{"formula": "WMoS3Se", "sg": "P3m1", "xc": "MACE-MPA-0+D3(BJ) (machine-learned potential)", "average volume per atom [Å³ per atom]": 18.5}
{"formula": "BaPbZr2O6", "sg": "Amm2", "case": "under biaxial strain of -2.4% in the (001) plane", "xc": "PET-OMat-S (machine-learned potential)", "average volume per atom [Å³ per atom]": 14.9}
{"formula": "table salt", "sg": "P63mc", "case": "with the lattice vectors of AgCl", "xc": "DFT-HSE06", "calculated bandgap [eV]": 6.42, "experiment": "unstrained NaCl (rock salt, Fm-3m): band gap 8.75 eV (mostly low-temperature values)"}
{"formula": "KCo2Mg9", "sg": "P6/mmm", "xc": "optB88-vdW", "density of electronic states g(E) within roughly 0.4 eV on either side of the Fermi level [states/eV per atom]": 0.704, "maximum spin magnetic moment on a single atom [μ_B]": 0.000}